{"compound": "LiH5TeO6", "space_group": "P1", "method": "r2SCAN+rVV10", "energy of formation [eV/atom]": -1.22}
{"compound": "(C7H13N)(CBr4)", "space_group": "R3m", "method": "r2SCAN+D4", "energy of formation [eV/atom]": -0.05}
{"compound": "SnBi2", "space_group": "R-3m", "method": "r2SCAN", "energy of formation [eV/atom]": 0.04}
{"compound": "Cs2PbSnI6", "space_group": "Fm-3m", "method": "r2SCAN", "energy of formation [eV/atom]": -1.11}
{"compound": "ZrSnN2", "space_group": "R3m", "method": "r2SCAN", "energy of formation [eV/atom]": -0.71}
{"compound": "CoBO3", "space_group": "R-3c", "method": "r2SCAN+U", "energy of formation [eV/atom]": -1.88}
{"compound": "CsSmMgTe3", "space_group": "Cmcm", "method": "PBE", "energy of formation [eV/atom]": -1.25}
{"compound": "CoMnS2", "space_group": "I-42d", "method": "r2SCAN", "energy of formation [eV/atom]": -0.81}
{"compound": "VPdBe", "space_group": "Pnma", "method": "r2SCAN", "energy of formation [eV/atom]": -0.25}
{"compound": "CaSe2", "space_group": "Pa-3", "method": "PBE", "energy of formation [eV/atom]": -1.26}
{"compound": "ordered Be3As1.5P0.5", "space_group": "P4_2/nmc", "method": "r2SCAN+rVV10", "energy of formation [eV/atom]": -0.21}
{"compound": "TaSCl3", "space_group": "P2/c", "method": "r2SCAN+rVV10", "energy of formation [eV/atom]": -1.41}
{"compound": "AuCrF6", "space_group": "P-1", "method": "r2SCAN+U", "energy of formation [eV/atom]": -2.01}
{"compound": "Pr2NiO3F2", "space_group": "Cccm", "method": "r2SCAN+U", "energy of formation [eV/atom]": -3.27}
{"compound": "matlockite-type SrClF", "method": "PBE0", "energy of formation [eV/atom]": -3.44}
{"compound": "LiAlO2", "space_group": "P6_3mc", "method": "r2SCAN", "energy of formation [eV/atom]": -2.96, "experimental value": "LiAlO2 (γ, P41212): formation enthalpy = -1188.7 kJ/mol, or -3.0799 eV/atom (298.15 K, solution calorimetry)"}
{"compound": "CoGeO3", "space_group": "R-3", "method": "r2SCAN", "energy of formation [eV/atom]": -1.55}
{"compound": "UCu2P2", "space_group": "P-3m1", "method": "r2SCAN", "energy of formation [eV/atom]": -0.73}
{"compound": "LaEu2P2", "space_group": "P-3m1", "method": "r2SCAN", "energy of formation [eV/atom]": -1.37}
{"compound": "Li5CuSbAs", "space_group": "Pmma", "method": "r2SCAN+rVV10", "energy of formation [eV/atom]": -0.62}
{"compound": "AgBiCr2O8", "space_group": "I-4", "method": "PBE", "energy of formation [eV/atom]": -1.45}
{"compound": "ordered W0.5Mo0.5ReB", "space_group": "Fmm2", "method": "r2SCAN", "energy of formation [eV/atom]": -0.28}
{"compound": "Na2ZnSiS4", "space_group": "I-4", "method": "HSE06", "energy of formation [eV/atom]": -1.07}
{"compound": "LuInO3", "space_group": "R-3", "method": "HSE06", "energy of formation [eV/atom]": -2.61}
{"compound": "Mo7Mn", "space_group": "Im-3m", "method": "r2SCAN", "energy of formation [eV/atom]": 0.05}
{"compound": "Y3Bi4O8Cl5", "space_group": "P4mm", "method": "r2SCAN", "energy of formation [eV/atom]": -2.31}
{"compound": "defect chalcopyrite HgIn2Se4", "method": "PBE", "energy of formation [eV/atom]": -0.47}
{"compound": "Ba2CdAs2", "space_group": "Cmc2_1", "method": "r2SCAN", "energy of formation [eV/atom]": -1.16}
{"compound": "Cs2Os2O9", "space_group": "R-3m", "method": "r2SCAN", "energy of formation [eV/atom]": -1.27}
{"compound": "HfWIr2Si2", "space_group": "P2_1/m", "method": "r2SCAN", "energy of formation [eV/atom]": -0.80}
{"compound": "VO(OH)", "space_group": "Pnma", "method": "r2SCAN", "energy of formation [eV/atom]": -2.07}
{"compound": "Th3HfO8", "space_group": "I-42m", "method": "r2SCAN", "energy of formation [eV/atom]": -4.03}